Simulation summary

Formula; Theory; Remark; Result
isolated Cu adatom on W(110) with 25% Ga in the top layer; r2SCAN+rVV10; the added element's arrangement is assumed; "adatom–Ga bond length (shortest) at the lowest-barrier diffusion transition state 2.36 Å; height above the topmost atom of the clean surface at the saddle point of the lowest-barrier hop 1.65 Å; Bader charge in the transition state (TS) of the easiest hop -0.15 e; unsigned Hirshfeld spin moment of the adatom in the transition state for the easiest hop 0.00 μB"
single Ir adatom on Ir(111) with 25% of the surface-layer atoms replaced by Ga; r2SCAN+rVV10; the added element's arrangement is assumed; "shortest distance to an Ga atom at the most stable adsorption site 2.38 Å; elevation above the unadsorbed surface's outermost atom at the energetically lowest site 1.48 Å; Bader charge at the lowest-energy site -0.27 e; adatom local spin magnetic moment, magnitude, by Hirshfeld analysis at the energetically most favourable site 0.46 μB"